α-As2Te3 in C2/m, Rh on As's site, on the 4i site with 6 Te neighbours at a mean 2.87 Å by HSE (remark: a further charge may be stable; this method missed its lab check) => only stable charge state 0.00 e
rhombohedral barium titanate, gadolinium incorporated on the barium sublattice (GdBa) by r²SCAN with HSE06 band edges (remark: a further charge may be stable; this method missed its lab check) => only stable charge state 1 e
Mg3CdTe4 in P-43m, Mn on Mg's site, an ordered alloy by DD-RSH-CAM (remark: this method missed its lab check) => only stable charge state 0.00 e
BiSbTe3 in #10, arsenic incorporated on the bismuth sublattice (AsBi), chemically ordered alloy by HSE (remark: this method missed its lab check) => only stable charge state 0.00 e
B1 lead selenide, zinc incorporated on the lead sublattice (ZnPb) by DD-RSH-CAM (remark: this method missed its lab check) => only stable charge state 0.00 e
tellurantimony (antimony telluride), scandium incorporated on the antimony sublattice (ScSb) by DD-RSH-CAM (remark: this method missed its lab check) => only stable charge state 0.00 e
greenockite (cadmium sulfide), interstitial argon (Ar_i) by r²SCAN+rVV10 with HSE06 band edges (remark: a lower state may be missing) => only stable charge state 0.00 e
InAl$_3$P$_4$ in P$\bar{4}$3m, Er dopant on an In site, alloy with an ordered atomic arrangement by r²SCAN with HSE06 band edges => only stable charge state 0.00 e
galena (lead sulfide) in #225, tellurium incorporated on the sulfur sublattice (TeS) by r²SCAN+rVV10 with HSE06 band edges (remark: this method missed its lab check) => only stable charge state 0.00 e